Relaxed structures from a DFT study of the reaction GaCl(g) + H* → GaHCl* (insertion in a surface bond) at a surface N atom on H-covered AlN(000-1); H on three top atoms in four

They can include metastable forms, forms that only their symmetry keeps from distorting, and reference structures, such as a clean host or a free molecule. Many lattices were held, and may come from another functional. Learned potentials proposed many of the starting structures, and made any amorphous part.

A slab (48 Al, 1 Cl, 1 Ga, 27 H and 51 N atoms), relaxed in r2SCAN+rVV10 with the first 45 atoms held:
128
Lattice="10.7519 0 0 -5.3759 9.3114 0 0 0 25" pbc="T T F"
H 0.842 0.057 6
H 2.317 0.795 6
H 7.594 2.252 6
H 6.218 3.161 6
H 7.692 3.899 6
H 2.218 5.356 6
H 0.842 6.265 6
H 2.317 7.003 6
H -3.158 8.459 6
N 1.792 0 6.337
N 7.168 3.104 6.337
N 1.792 6.208 6.337
H 7.168 0 6.707
H -0.896 1.552 6.707
H 4.48 1.552 6.707
H 1.792 3.104 6.707
H -0.896 4.656 6.707
H 4.48 4.656 6.707
H -3.584 6.208 6.707
H -0.896 7.76 6.707
H 4.48 7.76 6.707
Al 1.792 0 8.287
Al 7.168 0 8.287
Al -0.896 1.552 8.287
Al 4.48 1.552 8.287
Al 1.792 3.104 8.287
Al 7.168 3.104 8.287
Al -0.896 4.656 8.287
Al 4.48 4.656 8.287
Al -3.584 6.208 8.287
Al 1.792 6.208 8.287
Al -0.896 7.76 8.287
Al 4.48 7.76 8.287
N 3.584 0 8.875
N 8.96 0 8.875
N 0.896 1.552 8.875
N 6.272 1.552 8.875
N -1.792 3.104 8.875
N 3.584 3.104 8.875
N 0.896 4.656 8.875
N 6.272 4.656 8.875
N -1.792 6.208 8.875
N 3.584 6.208 8.875
N -4.48 7.76 8.875
N 0.896 7.76 8.875
Al 8.96 0 10.747
Al 3.584 3.104 10.748
Al -1.792 6.208 10.749
Al 3.581 0 10.758
Al 0.897 1.55 10.759
Al 6.275 1.557 10.764
Al 8.953 3.104 10.764
Al 0.899 4.662 10.764
Al 6.275 4.65 10.765
Al 3.578 6.207 10.765
Al -4.478 7.762 10.758
Al 0.899 7.754 10.764
N 1.792 0 11.381
N 7.169 0 11.369
N -0.895 1.551 11.371
N 4.478 1.551 11.371
N 1.792 3.102 11.371
N 7.168 3.103 11.395
N -0.896 4.656 11.368
N 4.479 4.654 11.37
N -3.585 6.21 11.372
N 1.792 6.207 11.395
N -0.898 7.762 11.371
N 4.482 7.761 11.372
Al 4.483 1.546 13.246
Al -0.896 1.559 13.245
Al 1.786 3.107 13.246
Al -0.89 4.646 13.244
Al 4.488 4.665 13.247
Al 7.161 6.206 13.249
Al -0.892 7.764 13.248
Al 4.483 7.754 13.246
Al 1.779 9.31 13.245
Al 1.792 0 13.261
Al 7.167 3.104 13.296
Al 1.792 6.208 13.297
N 3.582 0.002 13.878
N 8.958 0 13.877
N 6.258 1.534 13.87
N 0.894 1.553 13.872
N -1.773 3.102 13.871
N 3.585 3.104 13.877
N 0.888 4.638 13.872
N 6.263 4.672 13.873
N -1.791 6.205 13.867
N 3.606 6.21 13.87
N -4.482 7.762 13.88
N 0.885 7.776 13.87
Al 8.95 0 15.738
Al 0.91 1.526 15.743
Al 3.587 3.111 15.738
Al -1.79 6.203 15.731
Al 6.304 1.605 15.763
Al 8.891 3.107 15.767
Al 6.308 4.6 15.771
Al 0.925 4.716 15.767
Al 3.52 6.206 15.763
Al 0.925 7.701 15.768
Al -4.454 7.783 15.757
Al -1.828 9.301 15.755
N 4.473 1.547 16.335
N -0.895 1.55 16.326
N 1.791 3.102 16.324
N 7.165 3.098 16.292
N -0.895 4.652 16.33
N 4.482 4.659 16.332
N -3.583 6.206 16.316
N 1.796 6.208 16.289
N -0.896 7.758 16.311
N 4.486 7.763 16.336
N 1.786 9.31 16.333
N 1.789 0.004 16.374
H -3.522 6.252 17.342
H -0.966 7.731 17.337
H -0.883 1.552 17.352
H 4.493 1.562 17.36
H 1.784 3.094 17.35
H -0.913 4.683 17.354
H 4.475 4.653 17.357
H 4.463 7.753 17.36
H 1.794 9.309 17.357
Ga 1.626 0.302 18.461
Cl -2.609 7.667 19.148

A slab (48 Al, 1 Cl, 1 Ga, 27 H and 51 N atoms), relaxed in r2SCAN+rVV10 with the first 45 atoms held:
128
Lattice="10.7519 0 0 -5.3759 9.3114 0 0 0 25" pbc="T T F"
H 0.842 0.057 6
H 2.317 0.795 6
H 7.594 2.252 6
H 6.218 3.161 6
H 7.692 3.899 6
H 2.218 5.356 6
H 0.842 6.265 6
H 2.317 7.003 6
H -3.158 8.459 6
N 1.792 0 6.337
N 7.168 3.104 6.337
N 1.792 6.208 6.337
H 7.168 0 6.707
H -0.896 1.552 6.707
H 4.48 1.552 6.707
H 1.792 3.104 6.707
H -0.896 4.656 6.707
H 4.48 4.656 6.707
H -3.584 6.208 6.707
H -0.896 7.76 6.707
H 4.48 7.76 6.707
Al 1.792 0 8.287
Al 7.168 0 8.287
Al -0.896 1.552 8.287
Al 4.48 1.552 8.287
Al 1.792 3.104 8.287
Al 7.168 3.104 8.287
Al -0.896 4.656 8.287
Al 4.48 4.656 8.287
Al -3.584 6.208 8.287
Al 1.792 6.208 8.287
Al -0.896 7.76 8.287
Al 4.48 7.76 8.287
N 3.584 0 8.875
N 8.96 0 8.875
N 0.896 1.552 8.875
N 6.272 1.552 8.875
N -1.792 3.104 8.875
N 3.584 3.104 8.875
N 0.896 4.656 8.875
N 6.272 4.656 8.875
N -1.792 6.208 8.875
N 3.584 6.208 8.875
N -4.48 7.76 8.875
N 0.896 7.76 8.875
Al 3.587 3.106 10.747
Al 3.581 9.305 10.744
Al 0.896 1.551 10.758
Al 6.274 1.557 10.765
Al 8.951 3.112 10.76
Al 0.9 4.665 10.763
Al 6.273 4.656 10.767
Al -1.792 6.208 10.754
Al 3.576 6.207 10.771
Al 0.9 7.748 10.768
Al -4.478 7.758 10.753
Al -1.791 9.31 10.755
N 9.846 1.551 11.343
N 4.476 1.55 11.371
N 1.794 3.109 11.358
N 7.165 3.109 11.389
N -0.892 4.66 11.378
N 4.48 4.657 11.375
N -3.584 6.215 11.387
N 1.792 6.204 11.414
N -0.897 7.76 11.377
N 4.488 7.759 11.381
N -3.582 9.304 11.364
N 1.79 9.306 11.365
Al 4.483 1.552 13.25
Al 9.829 1.557 13.204
Al 1.794 3.119 13.231
Al -3.578 9.301 13.233
Al 1.774 9.302 13.239
Al 7.163 3.114 13.287
Al -0.876 4.646 13.261
Al 4.484 4.668 13.255
Al -3.59 6.218 13.27
Al 1.789 6.194 13.328
Al -0.892 7.762 13.254
Al 4.49 7.753 13.261
N 0.88 1.547 13.761
N 6.269 1.537 13.85
N -1.777 3.104 13.853
N 3.583 3.108 13.873
N 0.894 4.618 13.923
N 6.262 4.684 13.879
N -1.788 6.205 13.893
N 3.608 6.214 13.889
N -4.471 7.781 13.932
N 0.881 7.77 13.885
N -1.799 9.309 13.876
N 3.576 9.307 13.859
Al 0.868 1.566 15.579
Al 6.313 1.614 15.739
Al 8.883 3.111 15.743
Al 3.56 9.309 15.716
Al 3.556 0.022 15.753
Al 3.553 3.095 15.752
Al 6.291 4.609 15.774
Al -1.779 6.195 15.755
Al 3.52 6.204 15.785
Al 0.923 7.685 15.779
Al -4.449 7.852 15.831
Al 0.964 4.628 15.872
N 9.842 1.55 16.243
N 4.509 1.554 16.279
N 7.166 3.114 16.282
N 4.471 4.652 16.339
N 1.791 6.188 16.311
N -0.913 7.769 16.343
N 1.78 9.306 16.323
N 1.791 0.133 16.406
N 1.797 2.969 16.411
N -0.895 4.637 16.356
N -3.583 6.237 16.359
N 4.48 7.779 16.356
H 7.166 0.019 17.347
H -0.833 1.56 17.265
H 4.545 1.57 17.305
H -0.94 4.613 17.379
H 4.444 4.612 17.362
H -3.562 6.187 17.382
H -0.913 7.782 17.368
H 4.419 7.796 17.378
Ga 1.788 1.568 17.909
H 0.507 1.559 18.796
Cl 3.525 1.49 19.278

A slab (48 Al, 1 Cl, 1 Ga, 27 H and 51 N atoms), relaxed in r2SCAN+rVV10 with the first 45 atoms held:
128
Lattice="10.7519 0 0 -5.3759 9.3114 0 0 0 25" pbc="T T F"
H 0.842 0.057 6
H 2.317 0.795 6
H 7.594 2.252 6
H 6.218 3.161 6
H 7.692 3.899 6
H 2.218 5.356 6
H 0.842 6.265 6
H 2.317 7.003 6
H -3.158 8.459 6
N 1.792 0 6.337
N 7.168 3.104 6.337
N 1.792 6.208 6.337
H 7.168 0 6.707
H -0.896 1.552 6.707
H 4.48 1.552 6.707
H 1.792 3.104 6.707
H -0.896 4.656 6.707
H 4.48 4.656 6.707
H -3.584 6.208 6.707
H -0.896 7.76 6.707
H 4.48 7.76 6.707
Al 1.792 0 8.287
Al 7.168 0 8.287
Al -0.896 1.552 8.287
Al 4.48 1.552 8.287
Al 1.792 3.104 8.287
Al 7.168 3.104 8.287
Al -0.896 4.656 8.287
Al 4.48 4.656 8.287
Al -3.584 6.208 8.287
Al 1.792 6.208 8.287
Al -0.896 7.76 8.287
Al 4.48 7.76 8.287
N 3.584 0 8.875
N 8.96 0 8.875
N 0.896 1.552 8.875
N 6.272 1.552 8.875
N -1.792 3.104 8.875
N 3.584 3.104 8.875
N 0.896 4.656 8.875
N 6.272 4.656 8.875
N -1.792 6.208 8.875
N 3.584 6.208 8.875
N -4.48 7.76 8.875
N 0.896 7.76 8.875
Al 3.585 3.105 10.748
Al -1.792 6.208 10.748
Al 3.585 9.31 10.749
Al 3.578 0 10.764
Al 0.899 1.546 10.764
Al 6.275 1.558 10.764
Al 8.954 3.103 10.764
Al 0.898 4.659 10.758
Al 6.275 4.65 10.766
Al 3.582 6.208 10.76
Al -4.477 7.765 10.766
Al 0.898 7.756 10.758
N 1.792 0.001 11.394
N -0.896 1.551 11.369
N 4.48 1.553 11.368
N 1.792 3.106 11.37
N 7.169 3.103 11.394
N -0.894 4.657 11.371
N 4.478 4.657 11.374
N -3.582 6.208 11.368
N 1.792 6.207 11.382
N -0.893 7.758 11.37
N 4.478 7.758 11.374
N 1.792 9.309 11.37
Al 7.163 0.002 13.245
Al 4.486 1.541 13.244
Al -0.89 1.562 13.245
Al 1.787 3.102 13.245
Al -0.894 4.65 13.246
Al 7.155 6.208 13.246
Al -0.894 7.765 13.245
Al 1.792 -0.001 13.296
Al 7.168 3.105 13.296
Al 4.483 4.663 13.253
Al 1.797 6.208 13.263
Al 4.483 7.752 13.252
N 8.959 0.004 13.875
N 6.264 1.533 13.87
N 0.888 1.572 13.871
N -1.771 3.106 13.87
N 3.583 3.1 13.874
N 0.897 4.655 13.879
N 6.263 4.671 13.869
N -1.793 6.207 13.875
N 3.582 6.207 13.885
N 6.262 7.744 13.87
N 0.896 7.76 13.877
N -1.771 9.309 13.869
Al 8.968 0.005 15.737
Al 3.593 3.098 15.737
Al 0.912 4.687 15.75
Al -1.806 6.207 15.737
Al 0.911 7.728 15.747
Al 3.518 0 15.762
Al 0.929 1.494 15.764
Al 6.304 1.609 15.762
Al 8.894 3.103 15.764
Al 6.301 4.598 15.768
Al 3.556 6.206 15.776
Al -4.451 7.816 15.767
N 1.794 0.001 16.287
N 4.484 1.544 16.331
N -0.893 1.559 16.332
N 1.793 3.109 16.334
N 7.169 3.101 16.288
N 4.48 4.647 16.315
N -0.895 4.658 16.329
N 7.16 6.207 16.333
N -0.895 7.757 16.326
N 4.479 7.767 16.317
N 1.793 9.306 16.332
N 1.788 6.208 16.38
H 4.466 4.696 17.341
H 4.469 7.719 17.343
H 7.18 0.013 17.357
H 9.855 1.542 17.356
H 4.479 1.56 17.355
H 1.809 3.092 17.359
H -0.907 4.674 17.354
H 7.153 6.207 17.358
H -0.903 7.742 17.352
Ga 1.463 6.244 18.466
Cl 3.732 6.181 19.127
